DFT results

formula, symmetry, system, theory, remark, result
CsF6KSe, "P312, no. 149", -, PBEsol+D3(BJ), -, E_f -2.30 eV per atom
Co4FeSn5, "P4/mmm, no. 123", -, PET-OMat-S (machine-learned potential), -, isotropic shear modulus μ (Hill approximation) 21.22 GPa; E_VRH 59.99 GPa; elastic stiffness constant C11 152.3 GPa; elastic stiffness constant C12 100.4 GPa; elastic stiffness constant C13 96.06 GPa; elastic stiffness constant C33 153.4 GPa
CoCuTi2, "P4/mmm, no. 123", at the lattice parameters of Ti2CoAu, DFT-PBEsol, doubtful: it relaxed to a cell whose proportions differ from the given one's by over 8%, total magnetic moment per atom 0.24 Bohr magnetons per atom
Mg2MoN4Zr, "P2/m, no. 10", -, hybrid DFT (HSE06), -, computed energy gap 0.00 eV
CdO3Sn, "R-3c, no. 167", -, DFT (r2SCAN), -, E_f -1.64 eV per atom
LaHAt2, R3m, -, HSE06+D3, -, mean atomic volume 31.9 Å³/atom
CsHBr2, I4/mcm, -, SG4, -, softest optical mode frequency at q = 0 (negative if unstable) 26.00 cm^-1; mean high-frequency relative permittivity 2.764; mean long-wavelength refractive index 1.663; birefringence (n_e − n_o) -0.147
PtCoCu6, P4/mmm, "+2.4% biaxial strain in the (001) plane, other dimensions held", EAM (force field), -, elastic strain energy 11.33 meV atom⁻¹; mean in-plane stress σ_∥ (positive = tensile) 5.857 GPa
Cu2MgSSe3Si, "Cm, no. 8", -, WC, doubtful: it includes the strain energy of another functional's geometry, E_f -0.53 eV per atom
MgCu7S5Se3, P3m1, +1% biaxial strain in the (0001) plane, PET-MAD-S 1.6 (machine-learned potential), -, mean atomic volume 19.1 Å³/atom
Ba5Bi2OSe, "P4/mmm, no. 123", -, DFT-PBEsol, -, hole effective mass (harmonic mean over directions) 0.160 m0; isotropic shear modulus μ (Hill approximation) 20.41 GPa; E_VRH 51.49 GPa; elastic stiffness constant C11 69.30 GPa; elastic stiffness constant C12 20.03 GPa
GaSc2Zn5, "Amm2, no. 38", -, DFT (r2SCAN), -, ρ_calc 6.221 g/cc; average nearest-neighbor distance ⟨d_NN⟩ 2.711 Å; lattice constant a 4.329 Å; lattice parameter b 5.762 Å; lattice parameter c 10.41 Å; mean Ga-site bond distance (CN = 12) 2.851 Å
AgBa5Zn4, "P4/mmm, no. 123", -, DFT (LDA), -, E_f -0.12 eV per atom
InGa4PAs4, R3m, at 4 GPa, DFT-PBEsol, -, electron effective mass m* 0.05 m0
Co4Hf2MgZn, "Amm2, no. 38", -, hybrid DFT (HSE06), -, computed energy gap 0.00 eV
AlGaK4Li2P4, "I222, no. 23", at a pressure of 2 GPa, mTASK, -, computed smallest direct gap 3.472 eV